{"compound": "Zr2IrNi3Si4", "space_group": "P-4m2", "system": "neutral H interstitial, 40-atom cell", "method": "r²SCAN", "maximum displacement of a host atom from its unrelaxed position [angstrom]": 0.122}
{"compound": "In8PAs3Sb4", "space_group": "Cm", "system": "Ge substituting for Sb (site 2 of 4), 1 in 12", "method": "PET-OMat-S (machine-learned potential)", "substitutional energy [eV]": 0.6}
{"compound": "MgPd3Au3", "space_group": "P63/m", "system": "(0001) surface, 9.3 Å film", "method": "r²SCAN+D3(BJ)-ATM", "γ_surf [J m-2]": 1.3}
{"compound": "Al5PAsSb3", "space_group": "R3m", "system": "Ge substituting for Al (next to 3 P and 1 Sb), 1 in 20", "method": "LDA", "remark": "doubtful: the moment doesn't fit the electron count, so bands are partly filled on this k-mesh", "total magnetic moment per cell [Bohr magnetons]": 0.554, "maximum spin magnetic moment on a single atom [Bohr magnetons]": 0.106}
{"compound": "CaBe2Ge2-type YIr2Si2", "system": "zinc at the silicon position (5-fold site), with 12.5% zinc", "method": "vdW-DF", "density of states within about 0.4 eV of the Fermi energy [states/eV per atom]": 0.472}
{"compound": "LaGeI", "space_group": "P-3m1", "system": "sheet, 1 layer", "method": "r²SCAN+D3(BJ)", "remark": "doubtful", "workfunction [eV]": 4.2}
{"compound": "Mg3ZnGe2O8", "space_group": "#166", "method": "PBEsol", "average volume per atom [A^3/atom]": 10}
{"compound": "Ni5GeS2", "space_group": "#139", "method": "r²SCAN", "density of states within about 0.4 eV of the Fermi energy [states/eV per atom]": 0.575}